First-principles data

Formula; System; Theory; Remark; Core-level Ga 2p binding-energy shift (relative to its element's mean in the defect-free film) [eV]
a-GaZnO (Ga:Zn = 2:1); "Ga atom (neighbours O at 1.87, 1.88, 1.99 and 2.00 Å; H at 1.63 Å; nearest metal Ga at 2.89 Å; 1.63 Å from the defect) at an O vacancy holding one H (charge -1; as H on metal; the missing O was bonded to 2 Ga and 1 Zn; nearest metals Zn at 1.8 Å, Ga at 1.8 Å, Ga at 2.4 Å, Ga at 3.0 Å and Ga at 3.2 Å)"; HSE06 ΔSCF on r²SCAN geometries; "not checked against measurements; a learned potential made the glass; it may ionize in a larger cell; metals trap two of the electrons; without the cell's charged background, about 0.2 eV higher per unit of positive charge"; -0.18